First-principles data

Task: estimate the DFT-r2SCAN result for a neutral gallium vacancy in a sheet of B1 Ga1 N1 P1 (periodic cell with 32 atoms) (remark: doubtful).
Answer: work function 5.55 eV

Task: estimate the DFT-r2SCAN result for a (110) film of Co1 Ga1 Sc2 (approx. thickness 9 Å, Ru instead of the outermost Ga) (remark: doubtful).
Answer: work function 3.80 eV

Q: What does DFT-HSE06 give for a (100) film of Au5 Pd4 (parent-cubic {110} orientation, thickness of about 8 Å, with replacement of the outermost gold by silver)?
A: The work function is 4.66 eV.

Task: estimate the r2SCAN+rVV10 result for Mo1 Nb1(311) [#227] (7.7 Å thick film).
Answer: work function 3.97 eV

Task: estimate the MS0 result for a (001) film of Nb2 Ru1 (approx. thickness 10 Å, Al instead of the outermost Nb).
Answer: work function 3.18 eV

Q: What does HSE12s give for Al3 Pt1(110) [#62] (7.6 Å thick film)?
A: The work function is 4.21 eV.

Task: estimate the DFT-r2SCAN result for Au2 Yb1(110) [#139] (7.8 Å thick film).
Answer: work function 3.48 eV

Task: estimate the DFT-HSE06 result for the (100) surface of YZrAs [P4/nmm] (4.1 Å film).
Answer: work function 3.48 eV

Task: estimate the DFT-PBEsol result for the (001) surface of FeCo5Ga6 [Immm] (6.0 Å film).
Answer: work function 4.90 eV

Q: What does DFT-HSE06 give for a (001) film of Al5 Ni2 (approx. thickness 10 Å, Ga instead of the outermost Al)?
A: The work function is 4.58 eV.

Task: estimate the DFT-HSE06 result for Au1 Pd5(100) [#12] (11.3 Å thick film).
Answer: work function 5.35 eV

Q: What does DFT-r2SCAN give for the (110) surface of TiAu2Al [P4/mmm] (6.5 Å film)?
A: The work function is 4.44 eV.